DFT results

* monoclinic ZrO2(-111), starting from the bare surface, with 2 Cl put in place of O at 3.0 per nm², recoil ejection of ZrCl from the surface, ZrCl with its bridging ligands kicked collectively along the outward normal, 4 Zr–O + 1 Zr–Cl + 1 Cl–Zr bonds to the surface, Zr depth 2.35 Å below the top atom, cell area 1.33 nm², 0 K: r2SCAN meta-GGA (remark: on a coarse k-mesh that may miss the band edges) theoretical slab Eg before the momentum kick 3.58 eV
* tetragonal TiSrO3 (space group #140), osmium dopant on a titanium site, charge state 0, total spin 1, approximate point group C1: PBEsol on HSE06 geometries (remark: some of the distortion may be the host's own) sum of O atomic spin populations 0.70 electrons, sum of Os atomic spin populations 1.14 electrons, sum of Sr atomic spin populations 0.02 electrons, sum of Ti atomic spin populations 0.14 electrons
* BH3 adsorbed on a (321) molybdenum surface already carrying 1.8 acetylacetonate groups per square nanometer, 1.67 nm² cell, acac: acetylacetonate: r²SCAN+rVV10//rev-vdW-DF2 (remark: the same calculation in rev-vdW-DF2 missed its lab check on clean surfaces; the layer has a lower arrangement that the search missed; the clean surface's cell may differ in width) change in adsorbate binding energy from the clean surface (positive = weakened, negative = strengthened) -0.15 eV
* NH3-mediated hydrolytic Ge–Ge scission of GeH2(OH)-GeH3, a cluster model for germanium, in water, 1 M etchant, 3 more waters treated explicitly, associative channel: ωB97M-V/C-PCM//B3LYP-D4 (remark: this method missed its lab check; the change with temperature is unreliable; ωB97M-V's barriers for Ge and SiGe are far above those from measured etch rates) log10 of the pseudo-first-order Eyring rate constant per bond in s⁻¹ at 80 °C and 1 mol/L etchant -5.7